First-principles data

With RPBE//rev-vdW-DF2, we obtain for H2 on the methylcyclopentadienyl-modified Rh(111) slab (initial MeCp surface density 2.5 per nm²) (1.57 nm² cell) (remark: the same calculation in rev-vdW-DF2 missed its lab check on clean surfaces; an adsorbed state may be short-lived; only a state on top of the layer, and a chemisorbed one may have been missed; it may split as it lands) an adsorption energy ΔE_ads (exothermic negative) of 0.01 eV. Calculations on HCHO* on Al/Cu-terminated η2-CuAl(001), Miller indices in the b < c < a setting with RPBE//rev-vdW-DF2 (remark: the same calculation in rev-vdW-DF2 missed its lab check) yield an adsorption energy ΔE_ads (exothermic negative) of -1.59 eV and a formation energy relative to CH4(g), H2O(g) and H2(g) of 0.77 eV.